Task: estimate the r2SCAN+rVV10 result for atomic N adsorbed on α-quartz SiO2(10-10) with 7.6 vicinal silanols per nm² (0.76 adsorbates per nm²) (remark: at best metastable, as a reacted form is lower in r2SCAN+rVV10; a bond of the surface opens).
Answer: shortest adsorbate–surface N–Si distance 1.76 Å and shortest adsorbate–surface N–O distance 1.40 Å

Task: estimate the HSE06 result for a near-interface Ga dangling bond (three N neighbours) with an extra Cl, SiO2 on polar-face GaN (at a depth of 0.6 Å in GaN, measured from interface 1 between its Ga face (0001) and SiO2) (remark: one site in one model; the site was built around H, so may be tight; a lower structure may be missing; the passivant also bonds to other atoms; not checked against measurements).
Answer: binding energy E_b referenced to an isolated Cl atom, positive for a bound state, with the defect charge unchanged at +1 0.76 eV

Task: estimate the rev-vdW-DF2//r2SCAN+rVV10 result for the ligand transfer F* + HBr → Br* + HF, which hands Br to a top In atom (originally bonded to 6 F) on (01-12) InF3 surface (1.17 nm² supercell) (remark: not checked against measurements).
Answer: ΔE_ads before reaction (negative if bound) -0.33 eV, net reaction energy including product desorption, relative to the separated reactants -0.54 eV, reaction energy from the separated reactants to the adsorbed products, before desorption -1.06 eV and energy of the desorbed gaseous product relative to its adsorbed state 0.53 eV

Q: What does r2SCAN give for InAs (F-43m) with Ca on 3.12% of the In sites (5.6×10²⁰ cm⁻³) (periodic array of neutral dopants, at the undoped r2SCAN+rVV10 lattice, no spin-orbit coupling) (remark: not checked against measurements)?
A: The hole–dopant scattering potential (rms matrix element × cell volume) for states 0.52 Å⁻¹ apart and 0.24 eV from the band edge is 41 eV Å³.

Q: What does r2SCAN-D4//ωB97X-D3(BJ) give for the protonolysis reaction Ta(CH3O)3(NH2)2(g) + NH3(g) → Ta(CH3O)2(NH2)3(g) + CH3OH(g) (remark: the same calculation in ωB97M-V missed its lab check on transition metals' reaction enthalpies)?
A: The heat of reaction ΔH at 298 K is 61.7 kJ/mol.

Q: What does HSE06 give for N on O's site next to Zr on Ga's site in beta-Ga2O3 (C2/m) (in its lowest form at each charge) (remark: not checked against measurements)?
A: The change in defect formation energy at -1.5% volumetric strain under hydrostatic deformation, charge state 0 is 187 meV, the change in defect formation energy at +1.5% volumetric strain under hydrostatic deformation, charge state 0 is -182 meV, the strain-induced shift in formation energy under -2% in-plane biaxial strain on (001), charge state q = 0 is 375 meV, the strain-induced shift in formation energy under +2% in-plane biaxial strain on (001), charge state q = 0 is -359 meV, the strain-induced shift in formation energy for charge state q = 0, uniaxial stress along [100], ε = -1% is 45 meV and the strain-induced shift in formation energy for charge state q = 0, uniaxial stress along [100], ε = +1% is -42 meV.

Task: estimate the harmonic transition-state theory on r2SCAN+rVV10//rev-vdW-DF2 result for the decomposition of (CH3)2NNH2* to CH3N(CH2)NH2* + H* over Rh(111) in the presence of coadsorbed cyclopentadienyl (Cp) at 1.9 nm⁻² (supercell area of 1.57 nm²) (remark: the same calculation in rev-vdW-DF2 missed its lab check on clean surfaces' barriers; any barrier to entering the layer is left out; the slab's lower magnetic state isn't used; may be too fast, as any rise to the separated fragments isn't counted).
Answer: base-10 logarithm of the reaction probability per incident gas molecule at 300 °C, if not blocked by the layer 0.0

Task: estimate the r2SCAN-D4/SMD//B3LYP-D4 result for water-induced Al–As bond scission in aqueous Al(OH)2(H2O)-AsH2 (a molecular model of AlAs) (3 further explicit waters, in pure water, an alternative to the lowest path found, hydrolysis) (remark: this method missed its lab check; the metal has fewer neighbors than in many solids, so may react far more easily than its film; the metal may hold too few waters; ωB97M-V's barriers on metals are below measured ones).
Answer: Gibbs free energy of activation ΔG‡ at 25 °C for the greatest climb from the reactants or any previously reached minimum 41.4 kJ/mol

Q: What does r2SCAN give for an O atom (bonded to 2 In and 2 Zn; 2.88 Å from the defect) at an O vacancy (charge 0; the missing O was bonded to 4 Zn; nearest metals Zn at 1.6 Å, Zn at 1.7 Å, Zn at 1.8 Å, Zn at 2.4 Å and Zn at 3.4 Å) in amorphous In-Zn oxide (In:Zn = 1:2) (remark: such values missed their lab check; a learned potential made the glass)?
A: The ¹⁷O quadrupole coupling C_Q (eQV_zz/h) is 2.27 MHz and the asymmetry parameter of the nuclear quadrupole interaction is 0.56.

Q: What does one-shot HSE06 on r2SCAN+rVV10 orbitals and geometries give for a free-standing (201) film of 8 cation layers cut from antipolar orthorhombic (Pbca) HfO2 (indexed on a 10.0 × 5.2 × 5.0 Å cell, with 3 H2O taken up on each face per 74 Å² cell) (remark: not checked against measurements; sensitive to the arrangement of H; the k-mesh can miss a band edge)?
A: The electron affinity E_ea of the termination with the higher vacuum energy, using the bulk conduction band edge is 1.99 eV and the E_ea relative to the bulk conduction-band edge (face with the lower vacuum energy) is 1.63 eV.

Q: What does PBEsol give for Ce:ZrO2 in the antipolar Pbca phase, 12.5 cation% Ce (in-plane cell vectors of the polar phase's (001) plane scaled by +2% biaxial strain, own orientation of lowest energy, one special quasi-random Zr28Ce4O64 cell) (remark: not checked against measurements)?
A: The energy difference from the polar Pca2_1 film, E − E_film(Pca2_1) is -7.3 meV per formula unit.

Q: What does PBEsol on r2SCAN geometries give for an extra P atom in amorphous NbN (relaxed from the largest voids, mean over sites) (remark: not checked against measurements; a learned potential made the glass; the glass settled further at some sites)?
A: The solution energy relative to bulk P is 0.58 eV.

Q: What does rev-vdW-DF2 give for N2H4* on hfac-precovered Ir(211) (1.6 hfac/nm²) (1.82 nm² cell, hfac: hexafluoroacetylacetonate) (remark: this method missed its lab check on clean surfaces; the clean surface's cell may differ in width)?
A: The change in E_ads with respect to the pristine surface (positive = less strongly bound) is -0.69 eV.

Q: What does r2SCAN with a full core hole give for an O atom (neighbours Ga at 1.82 Å (which has 4 O), Ga at 1.95 Å (5 O), Zn at 1.98 Å (4 O)) in amorphous Ga-Zn-O with Ga:Zn = 2:1 (sample 4, generated by quenching, no defect introduced, smeared by 1 eV, energy axis anchored to the peak position measured for ZnO) (remark: such values missed their lab check; a learned potential made the glass)?
A: The O K-edge absorption threshold (taken at a cross-section of 0.25 Mb) is 532.15 eV, the center of mass of the O K-edge XAS spectrum between 528 and 548 eV is 538.82 eV, the position of the 1st of 2 absorption peaks at the O K edge is 534.0 eV and the E_peak (O K-edge XAS, 2nd of 2 peaks) is 541.4 eV.

Q: What does r2SCAN give for wurtzite ZnO with Na on 25% of the cation sites and Al on 25% of the cation sites (stress-free, one quasi-random Zn24Na12Al12O48 cell) (remark: not checked against measurements)?
A: The low-frequency dielectric constant for E ⊥ c, clamped cell is 8.50 and the ε_zz (static, z ∥ c) at constant strain is 8.72.

Task: estimate the HSE06-D3(BJ)//r2SCAN+rVV10 result for the reaction In (second layer) + Si (top layer) → In (top layer) + Si (second layer) (direct exchange between the top two layers; the two bonded atoms swap places directly, with no adatom or vacancy to help) on clean Si(001)-2×1 at an in-plane strain of +3.0% (2.51 nm² supercell) (remark: not checked against measurements; a bare dimer is flat rather than buckled in some state; its electronic state is in doubt; on this stretched face a flat dimer may be lower).
Answer: forward activation energy, maximum minimum-to-transition-state rise 1.37 eV and barrier of the reverse reaction, largest rise from a local minimum to a saddle point 2.05 eV